{"compound": "Y3ZrP4", "space_group": "Cmmm", "method": "DFT-r2SCAN", "mean Bader charge (Y) [e]": 1.81, "mean Bader charge (Zr) [e]": 1.88, "mean Bader charge (P) [e]": -1.83}
{"compound": "BHO4Zn2", "space_group": "P21, monoclinic", "method": "DFT-r2SCAN", "elastic constant (C44) [GPa]": 33.7, "elastic constant (C55) [GPa]": 27.0, "elastic constant (C66) [GPa]": 31.1, "elastic constant (C15) [GPa]": 12.7, "elastic constant (C25) [GPa]": 7.7, "elastic constant (C35) [GPa]": 23.0}
{"compound": "Ge2Ir2Sm", "space_group": "P4/nmm, tetragonal", "method": "DFT-r2SCAN", "colour CIELAB (L*)": 76, "colour CIELAB (a*)": -2, "colour CIELAB (b*)": 7, "colour CIELAB (C*)": 7}
{"compound": "Rb2LiUBr6", "space_group": "Fm-3m", "method": "r2SCAN+U", "energy above hull [meV/atom]": 43, "density [g/cm³]": 4.24}
{"compound": "NaBa3RuO6", "space_group": "R-3c", "method": "DFT-r2SCAN", "mean electron mass [electron masses]": 13.00}
{"compound": "C13H14ClN3O3", "space_group": "P-1, triclinic", "method": "r2SCAN+rVV10 shifted to the HSE06 gap", "refractive index at 589 nm (at 25° from a)": 1.51, "refractive index at 589 nm (at 19° from c)": 1.87, "refractive index at 589 nm (at 36° from b)": 1.99}
{"compound": "BaF2MnO4P", "space_group": "P21/c, monoclinic", "method": "DFT-HSE06", "calculated band gap [eV]": 3.26}
{"compound": "BaHfGeO5", "space_group": "C2/c", "method": "r2SCAN shifted to the HSE06 gap", "refractive index at 589 nm (nearly perpendicular to the bc plane)": 1.84, "refractive index at 589 nm (along b)": 1.88, "refractive index at 589 nm (at 10° from c)": 1.90}
{"compound": "Cl6KRbTi", "space_group": "P312, trigonal", "method": "DFT-HSE06", "calculated least direct gap [eV]": 3.70, "calculated band gap with spin-orbit coupling [eV]": 3.66}
{"compound": "Ba3Ir2O9", "space_group": "R-3c, rhombohedral", "system": "Mössbauer signal from 193Ir nuclei", "method": "DFT-r2SCAN", "isomer shift against Ir metal (Ir) [mm/s]": 0.85}
{"compound": "F4MnPb", "space_group": "C2/c, monoclinic", "method": "r2SCAN+U", "net moment [μB per atom]": 0.00}
{"compound": "SrRuF6", "space_group": "P-1", "method": "DFT-r2SCAN", "elastic constant (C11) [GPa]": 79.9, "elastic constant (C12) [GPa]": 37.8, "elastic constant (C13) [GPa]": 35.8, "elastic constant (C22) [GPa]": 87.7, "elastic constant (C23) [GPa]": 37.1, "elastic constant (C33) [GPa]": 78.9}